Computed values

* hydroxylated monoclinic ZrO2(-111), with 4.5 bridging OH per nm², surface Zr atom (bonded to 5 O, and to O of the adsorbate; 1.2 Å below the adsorbate-free surface's top heavy atom) beside intact adsorbed CF3COOH, coverage 0.75 per nm²: r2SCAN+rVV10 (remark: at best metastable, as a reacted form is lower; a bond of the surface opens) shortest Zr–O bond 2.04 Å, largest bond length d(Zr–O) 2.31 Å, Zr(surface)-O(adsorbate) bond distance 2.14 Å